Q: What does r²SCAN give for O_i in a-In-Ga-O (In:Ga = 1:1) (at a site where it rests at charge 0 as a peroxide ion, with O bonded to In at 2.24 Å, In at 2.39 Å, In at 2.63 Å, and O bonded to In at 2.13 Å, In at 2.17 Å, Ga at 2.34 Å) (remark: a learned potential made the glass; not checked against measurements, and a related check on crystals missed; one site in one model)?
A: The (0/2-) transition level above the valence band is 0.46 eV.

Q: What does HSE06 + a hydrogenic model with r2SCAN's band mass give for Na at an interstitial site in 2H-tungsten disulfide (P6₃/mmc, hexagonal) (remark: a lower state may be missing; this method missed its lab check)?
A: The (1+/0) donor level above the valence band is 1.51 eV and the donor ionization energy (1+/0) is 0.08 eV.

Q: What does rev-vdW-DF2 give for an adatom of C on free-standing monolayer 2H-MoSe2 (remark: the same atoms are lower as another defect; such values missed their lab check)?
A: The (2+/1+) double donor level above the valence band is -0.25 eV, the (2+/1+) double donor level below the conduction band is 1.74 eV, the defect level ε(+2/+1) with respect to the vacuum level is -5.78 eV, the (1+/0) donor level above the valence band is 0.56 eV, the donor ionization energy (1+/0) is 0.93 eV and the defect level ε(+1/0) with respect to the vacuum level is -4.97 eV.

Task: estimate the r²SCAN result for Cl at the C position adjacent to a C-site vacancy in 4H-silicon carbide (most stable geometry for each charge state) (remark: its two charges lie on unlike sites or axes; not checked against measurements).
Answer: (3+/2+) triple donor level above the valence band 0.65 eV, pressure coefficient of the (+3/+2) charge transition level with respect to the valence band edge -8 meV/GPa and linear pressure coefficient of E_CBM − ε(+3/+2) 10 meV/GPa

Q: What does HISS give for interstitial Ta in monoclinic HfO2 (P21/c) (net spin 0 μB at charge +5 and 1 μB at charge +4) (remark: the same atoms are lower as another defect; an unsure charge correction; this method missed its lab check)?
A: The (5+/4+) transition level above the valence band is 2.68 eV and the (5+/4+) transition level below the conduction band is 3.89 eV.

Q: What does r2SCAN with HSE06 band edges give for Ga on Be's site in wurtzite BeO (P63mc) (remark: an unsure finite-size correction; the host's gap may be too narrow; this method missed its lab check)?
A: The (1-/3-) transition level above the valence band is 8.83 eV and the (1-/3-) transition level below the conduction band is 0.73 eV.

Q: What does r2SCAN+rVV10 give for a freestanding 2H-phase MoTe₂ monolayer with two neighboring Te vacancies in the same Te plane (remark: such values missed their lab check)?
A: The (1-/2-) double acceptor level above the valence band is 1.36 eV, the (1-/2-) double acceptor level below the conduction band is -0.19 eV and the defect level ε(-1/-2) with respect to the vacuum level is -3.71 eV.

Q: What does HSE06 give for Br at the Se position in GeAsSe (Pnna, orthorhombic) (remark: this method missed its lab check)?
A: The (1+/1-) transition level above the valence band is 1.60 eV and the (1+/1-) transition level below the conduction band is 0.70 eV.

Task: estimate the dielectric-dependent range-separated hybrid r2SCAN result for free-standing 2H-phase MoS₂ monolayer with one S atom replaced by NO (remark: the same atoms are lower as another defect; such values missed their lab check).
Answer: (1+/0) donor level above the valence band 0.21 eV, donor ionization energy (1+/0) 2.55 eV, defect level ε(+1/0) with respect to the vacuum level -6.45 eV, acceptor ionization energy (0/1-) 1.47 eV, (0/1-) acceptor level below the conduction band 1.28 eV and defect level ε(0/-1) with respect to the vacuum level -5.19 eV

Task: estimate the DD-r2SCAN result for Y at the Si position in β-silicon nitride (total magnetic moment 1 μB for q = -2 and 0 μB for q = -3, metastable configuration at q = -2) (remark: one charge is never the lowest (negative U)).
Answer: (2-/3-) triple acceptor level above the valence band 5.65 eV and (2-/3-) triple acceptor level below the conduction band 1.30 eV

Q: What does DD-r2SCAN give for Ag on Ga's site in beta-Ga2O3 (C2/m) (on the Ga site with 6 O neighbours at a mean 2.00 Å, net spin 0 μB at charge +2 and 1 μB at charge +1)?
A: The (2+/1+) double donor level above the valence band is 0.80 eV and the (2+/1+) double donor level below the conduction band is 4.74 eV.

Task: estimate the HSE06 result for Pt at the Si position in zinc-blende Ge₀.₅Si₀.₅ (remark: spin-orbit coupling matters here, and is left out; less sure for a partly filled d or f shell).
Answer: (1+/0) donor level above the valence band 0.22 eV, donor ionization energy (1+/0) 0.87 eV, acceptor ionization energy (0/1-) 0.78 eV and (0/1-) acceptor level below the conduction band 0.31 eV

Task: estimate the HSE06 result for interstitial Cr in HfZrO4 (Cmmm) (remark: a lower state may be missing; less sure for a partly filled d or f shell; the host's gap may be too narrow; this method missed its lab check).
Answer: (4+/3+) transition level above the valence band 0.64 eV, (4+/3+) transition level below the conduction band 4.68 eV, (3+/2+) triple donor level above the valence band 3.60 eV, (3+/2+) triple donor level below the conduction band 1.72 eV, (2+/1+) double donor level above the valence band 4.39 eV and (2+/1+) double donor level below the conduction band 0.93 eV

Task: estimate the r²SCAN result for Cu at an interstitial site in alpha-alumina (R3̄c, rhombohedral) (most stable geometry for each charge state) (remark: not checked against measurements).
Answer: (3+/2+) triple donor level above the valence band 0.47 eV, pressure coefficient of the (+3/+2) charge transition level with respect to the valence band edge -15 meV/GPa and linear pressure coefficient of E_CBM − ε(+3/+2) 65 meV/GPa

Q: What does DD-r2SCAN give for Cd on Si's site in α-quartz SiO2 (P3221) (in its lowest form at each charge) (remark: a doubtful state; not checked against measurements)?
A: The acceptor ionization energy (0/1-) is 4.17 eV.

Task: estimate the HSE06 result for C on Se's site in free-standing monolayer GaSe (remark: the defect holds the carrier little better than the perfect sheet does; such values missed their lab check).
Answer: (1-/2-) double acceptor level above the valence band 3.29 eV, (1-/2-) double acceptor level below the conduction band -0.45 eV and defect level ε(-1/-2) with respect to the vacuum level -3.02 eV